non-crystalline InGaZnO4, Ga atom (with a share of the trapped electrons; neighbours O at 1.93, 1.94, 2.07 and 2.31 Å; nearest metal Ga at 2.49 Å; 4.91 Å from the defect) at an O vacancy holding one H (charge -1; as H on metal; the missing O was bonded to 2 Ga and 1 Zn; nearest metals Ga at 1.9 Å, Zn at 2.1 Å, Ga at 2.7 Å, Ga at 3.1 Å and Zn at 3.4 Å) | r²SCAN (remark: not checked against measurements; a learned potential made the glass; it may ionize in a larger cell; metals trap two of the electrons, and in HSE06 such forms are almost never as stable as charge +1; without the cell's charged background, about 0.2 eV higher per unit of positive charge; with the core hole its sign may differ) | ΔE_B(Ga 1s, initial state) with respect to the pristine-film Ga average: -0.04 eV | initial-state Ga 1s core-level shift (CLS) from the same atom's binding energy in the pristine structure: -0.37 eV